Computed values

DFT-PBEsol predicts that hexagonal S₂SeZn₃ in No. 186 (at 6 GPa) has a change in volume of -6.808 %.

HSEsol predicts that rhombohedral Ca₂I₆LiNa in No. 146 has a calculated smallest direct gap of 4.885 eV.

HSE06+D3(BJ) predicts that rhombohedral C₂F₆S₂Se₆Zn in No. 148 has a calculated smallest direct gap of 0.733 eV.

DFT-r2SCAN predicts that rhombohedral As₃Ga₆InSb₄ in No. 160 (-2% biaxial strain in the (0001) plane) has a strain normal to the (0001) plane of 0.958 %.

vdW-DF-cx predicts that Pb2Zn3HgTe6 in C2/m (remark: doubtful: it includes the strain energy of another functional's geometry) has a formation energy of -0.2 eV/atom.

LAK predicts that cubic CaO₆PRaSc in No. 216 has a volume of 12 Å³/atom.

DFT-HSE06 gives monoclinic BeGePSb in No. 9 an electron effective mass of 0.29 m_e.

DFT-HSE06 gives SnSTe in Cm (remark: doubtful: it includes the strain energy of another functional's geometry) a formation energy of -0.1 eV/atom.

DFT-PBEsol gives CrRu2ZnHg in Pmmn a bulk modulus of 144 GPa.

vdW-DF2 predicts that orthorhombic Cl₂ORu in No. 71 has a volume of 20 Å³/atom.

DFT (LDA) predicts that a two-dimensional crystal of As₄S₃Te₃ (-1.5% biaxial strain in its plane) (remark: doubtful) has an electron affinity of 4.9 eV.

DFT-PBEsol gives tetragonal BaBi₂Ca₂OSr in No. 107 a bulk modulus of 41 GPa.

r²SCAN+SOC predicts that monoclinic F₂MnS₆ in No. 12 (-3.6% biaxial strain in the (010) plane, other dimensions held) has a magnetic moment of 0.6 μB/atom.

DFT-r2SCAN predicts that Nb3Co4Ge4 in Immm has a density of 8.827 g/cm³, a mean distance to the nearest neighbour of 2.421 Å, a lattice constant a of 3.765 Å, a lattice constant b of 6.473 Å, a lattice constant c of 12.43 Å and a mean distance from the Nb site to its first shell of neighbours of 2.749 Å.

PET-OMat-S (machine-learned potential) predicts that GdNiGe in P63/mmc (remark: doubtful: it relaxed to a cell whose proportions differ from the given one's by over 8%) has a bulk modulus of 81 GPa.

DFT-PBEsol gives rhombohedral MnPd₇ in No. 166 an elastic constant C33 of 313.7 GPa, an elastic constant C44 of 56.26 GPa, a largest spin moment on one atom of 4.041 μB, a Poisson's ratio (Hill average) of 0.353, a longitudinal speed of sound in a polycrystal of 4.920 km/s and a transverse speed of sound in a polycrystal of 2.343 km/s.

rev-vdW-DF2 predicts that Pb5C3Ge2 in P3m1 has a density of states within about 0.2 eV of the Fermi level of 0.304 states/eV per atom.

PET-OMAD-S (machine-learned potential) predicts that AuInGa4Se8 in P-42m has a volume of 25 Å³/atom.

DFT-PBEsol gives monoclinic IrMnZn₄ in No. 12 (+1.5% uniaxial strain along [100], other dimensions held) a density of states within about 0.4 eV of the Fermi level of 0.358 states/eV per atom, a largest spin moment on one atom of 3.543 μB, an energy relative to the unstrained cell of 2.214 meV/atom and a uniaxial stress, positive in tension of 3.490 GPa.

OFR2 predicts that orthorhombic Ir₅Ni in No. 65 has a density of states within about 0.2 eV of the Fermi level of 1.272 states/eV per atom.

r²SCAN+rVV10 gives TiMo3Se2Te6 in P3m1 (-1.5% biaxial strain in the (0001) plane) a lattice constant a of 3.479 Å, a lattice constant c of 27.91 Å, a density of 7.148 g/cm³, a mean distance to the nearest neighbour of 2.660 Å, a shortest distance from Ti to its first shell of neighbours of 2.520 Å and a longest distance from Ti to its first shell of neighbours of 2.775 Å.

DFT-PBEsol predicts that tetragonal O₆Pb₂ReZn in No. 87 has a formation energy of -1.4 eV/atom.

DFT-HSE06 predicts that rhombohedral Rb₃SeTaTe₃ in No. 160 has a formation energy of -1.0 eV/atom.

DFT-r2SCAN gives CrMn3Ni2 in Amm2 (+2.4% biaxial strain in the (001) plane) a longest distance from Mn to its first shell of neighbours of 2.522 Å and a strain normal to the (001) plane of -2.120 %.